Simulation summary

DFT-r2SCAN run on Sr2Zn3O5 (Immm) finished: calculated density = 5.80 g/cm³, energy relative to the most stable decomposition products = 82 meV/atom, cohesive energy = 4.32 eV per atom
DFT-r2SCAN run on Zn3(AsO4)2 (P21/c) finished: calculated density = 4.58 g/cm³, energy relative to the most stable decomposition products = 6 meV/atom, cohesive energy = 4.05 eV per atom [experiment: Zn3(AsO4)2 (phase not stated): density 4.913 g/cm³ (288 K)]
DFT-r2SCAN run on orthorhombic SnRb2O2 (P2_12_12_1) finished: calculated density = 4.37 g/cm³, energy relative to the most stable decomposition products = -14 meV/atom, cohesive energy = 3.60 eV per atom
DFT-r2SCAN run on MoGa2 (Cmcm) finished: calculated density = 8.64 g/cm³, energy relative to the most stable decomposition products = -6 meV/atom, cohesive energy = 3.95 eV per atom, total DOS at the Fermi energy = 0.28 per eV per atom
DFT-r2SCAN run on monoclinic Zr4BN3 (C2/m), ISPIN = 1 finished: calculated density = 6.84 g/cm³, cohesive energy = 7.06 eV per atom, total DOS at the Fermi energy = 0.263 per eV per atom
r2SCAN+rVV10 run on stannite-type copper cadmium tin selenide finished: calculated density = 5.78 g/cm³, energy relative to the most stable decomposition products = 9 meV/atom, cohesive energy = 3.40 eV per atom, total DOS at the Fermi energy = 0.00 per eV per atom [experiment: density 5.77 g/cm³ (tetragonal)]
r2SCAN+rVV10 run on orthorhombic Ti3Ba3O8 (Cmcm) finished: calculated density = 5.71 g/cm³, energy relative to the most stable decomposition products = 18 meV/atom, cohesive energy = 6.48 eV per atom, total DOS at the Fermi energy = 0.24 per eV per atom
r2SCAN+U run on Cr(BF4)F (C2/c) finished: calculated density = 2.73 g/cm³, energy relative to the most stable decomposition products = -4 meV/atom